First-principles data

r2SCAN run on Ir in Fm-3m, Mn_Ir + H_i defect complex, 108-site supercell, 4.30 Å apart, sharing 1 host neighbour, H beside 6 Ir finished: d_min(H-Ir) = 1.95 Å